Calculated properties

amorphous 1:3:2 indium-gallium-zinc oxide, interstitial H (charge +1) by DFT (r2SCAN) (remark: not checked against measurements; a learned potential made the glass; with the core hole its sign may differ; some sites include a lasting rearrangement of the glass) → 1σ of the initial-state O 1s ΔBE across 35 sites (mean over non-OH O within 4 Å of the defect, vs. the same atoms without the defect) 0.07 eV
cubic yttrium oxide (No. 206), oxygen interstitial adjacent to an interstitial hydrogen atom, charge 0, spin 1/2, about C1 symmetry, nucleus: Y with 7 O at 2.25 to 2.47 Å, 2.47 Å from the atom with the most spin by DD-PBE0 on HSE06 geometries (remark: this charge is never the stable one) → N↑ − N↓ in the atom's Voronoi cell 0.005 electrons
loss of one H atom from adsorbed BH3 to the Mo(321) surface, leaving BH2* and H*, at an iodine precoverage of 6.3 atoms per nm², 1.11 nm² surface supercell by harmonic transition-state theory on optB88-vdW//rev-vdW-DF2 (remark: the same calculation in rev-vdW-DF2 missed its lab check on clean surfaces' barriers; any barrier to entering the layer is left out) → log10(reaction probability per collision from the gas) at 300 °C, site blocking by the layer ignored 0.0
monoclinic ZrO2 (P21/c), vanadium (V, which isn't a vacancy) on Zr's site, charge -2, spin 3/2, about C1 symmetry, nucleus: Zr with 7 O at 2.03 to 2.28 Å, 3.14 Å from the atom with the most spin by hybrid DFT (HSE06) (remark: hardly checked against measurements for such a metal; the isotropic part is numerically unsure by about 3 MHz; the isotropic part lacks core polarization) → smallest-magnitude principal value of the ⁹¹Zr hyperfine tensor -1.47 MHz, intermediate-magnitude principal value of the ⁹¹Zr hyperfine tensor -1.59 MHz, largest-magnitude principal value of the ⁹¹Zr hyperfine tensor -2.05 MHz
Mg/Si co-substituted Al0.67Sc0.33N in the layered hexagonal phase, kept flat, with cation-site fractions of 8.33% and 8.33%, respectively, σ = 0, single SQS configuration, Al24Sc16Si4Mg4N48 by r²SCAN+rVV10 (remark: not checked against measurements) → energy relative to the wurtzite phase 86.9 meV per formula unit
GaF3(01-12) at its fivefold site, reaction GaBr* + 2 F* → Ga vacancy + GaF2Br(g) at a top Ga atom (originally bonded to 5 F), 2.01 nm² cell by rev-vdW-DF2//r²SCAN+rVV10 (remark: not checked against measurements; a state may be metastable) → energy change on desorption of the etch product 3.44 eV
wurtzite GaN (P63mc), F on N's site next to Mn on Ga's site, net spin 4 μB at charge +2 and 5 μB at charge +1 by DD-r²SCAN + one-dimensional multiphonon theory with HSE06 coupling (remark: from an extrapolated curve; such values missed their lab check badly, and real capture can be far faster) → direct multiphonon-emission cross section for valence-band hole capture at 300 K, q = +1 1.2e-18 cm²
GaAs(100)-(2×2), ending in As dimers with one H each, etch step *Ga + *AsH + HF(g) + H2O(g) → *Ga-F + *AsH-H + H2O(g) (HF splitting its H-F bond over Ga and AsH, with H2O as the proton's relay), 1.28 nm² cell by r²SCAN+rVV10 (remark: not checked against measurements) → combined adsorption energy of the two reactant molecules before reaction (negative = exothermic) -0.95 eV, reaction energy at infinite separation of both reactants and products -0.25 eV, energy change from the separated reactants to the products as adsorbed, desorption not included -0.45 eV, desorption energy of the gaseous reaction product 0.20 eV
amorphous In-Ga-Zn oxide (In:Ga:Zn = 4:1:1), In atom (bonded to 6 O; 2.92 Å from the defect) at two interstitial H from a split H2 (charge 0; as one H on metal and a hydroxyl; the metals nearest to either H are In at 1.8 Å, In at 2.6 Å, In at 2.6 Å, In at 2.6 Å and In at 2.7 Å) by LAK on r²SCAN geometries (remark: such values missed their lab check, which had only other elements; a learned potential made the glass) → ¹¹⁵In NQCC (C_Q) -181 MHz
HCOOH(ads) → CHOH(ads) + O(ads) on Ru(10-15) at a PhEt precoverage of 1.8 nm⁻², 1.69 nm² cell, PhEt: ethylbenzene by harmonic transition-state theory on r²SCAN+rVV10//rev-vdW-DF2 (remark: the same calculation in rev-vdW-DF2 missed its lab check on clean surfaces' barriers) → log10 of the backward rate constant in site⁻¹ s⁻¹ at 300 °C and unit coverages -1.1
Si(100)-(2×1), with one H on each dimer atom, etch step (*Si)2(*SiH)Si• + IF5(g) → (*Si)2(*SiH)SiF + IF4(g) (the dangling bond taking F from IF5), 1.18 nm² cell by HSE06-D3(BJ)//r²SCAN+rVV10 with a ωB97M-V cluster correction (remark: r2SCAN+rVV10 missed its lab check on barriers; other bonds change too; semilocal DFT tends to lower or remove radicals' barriers) → reverse barrier height measured from the adsorbed product state 3.63 eV, overall energy barrier (largest increase from any state to a subsequent one, including desorption) 1.72 eV
solid SnF4 (I4/mmm), etch reaction SnF4(s) + 2 C2H6(g) → SnF2(C2H5)2(g) + 2 HF(g) by HSE06-D3(BJ)//r²SCAN+rVV10 (remark: only r2SCAN+rVV10 has a lab check's verdict) → overall reaction energy per atom removed 2.56 eV